Computed values

At the RPBE//rev-vdW-DF2 level, Ru–(cyclic CCHCHCHCHCH) fragment on the Ru(10-11) surface (remark: the same calculation in rev-vdW-DF2 missed its lab check) shows a formation energy (against Ru(s), CH4(g) and H2(g)) of 7.47 eV.
At the rev-vdW-DF2 level, MoF on the (110) surface of molybdenum precovered with 8.0 nitrogen atoms per nm² (1.12 nm² cell) (remark: this method missed its lab check on clean surfaces) shows a formation energy (against Mo(s), HF(g) and H2(g)) of -1.07 eV and a change in adsorption energy from the clean surface (positive if weaker) of -0.73 eV.